First-principles data

Within r2SCAN+U+rVV10, MnCsBr3 (R-3m, rhombohedral) is found to have a distance to the next valence band of its spin of 0.00 eV.

Within r2SCAN, CuPd3Ba2 (R-3m, rhombohedral) is found to have a plasma frequency of 3.41 eV, a rms Fermi velocity of 4.34 ×10⁵ m/s, a resistivity times mean free path of 19.7 ×10⁻¹⁶ Ω m², a lowest plasma frequency of 3.25 eV, a highest plasma frequency of 3.72 eV and a resistivity times mean free path along best axis of 17.0 ×10⁻¹⁶ Ω m².